DFT results

Formula  Space group  Case  Functional  Result
BaNbO₃  Pm3̄m, no. 221  at 20 GPa  r²SCAN  D(E) averaged from about 0.2 eV below to about 0.2 eV above EF 0.218 states/eV per atom
Co2Cu  P-3m1  +2% biaxial strain in the (0001) plane, other dimensions held  GGA-PBEsol  D(E) averaged from about 0.2 eV below to about 0.2 eV above EF 0.742 states/eV per atom; mean magnitude of the group velocity on the Fermi surface 3.716 10⁵ m/s; spin polarization ratio near the Fermi energy -55.55 %; highest spin magnetic moment among all atomic sites 1.614 μB; ⟨σ∥⟩ (tension positive) 9.226 GPa
MnNiGaSn  F4̄3m, no. 216  -  MS2  D(E) averaged from about 0.2 eV below to about 0.2 eV above EF 0.369 states/eV per atom; mean magnitude of the group velocity on the Fermi surface 5.445 10⁵ m/s; spin polarization ratio near the Fermi energy 42.97 %; highest spin magnetic moment among all atomic sites 3.815 μB
Ta4WN5  P-6m2  -  rev-vdW-DF2  D(E) averaged from about 0.2 eV below to about 0.2 eV above EF 0.243 states/eV per atom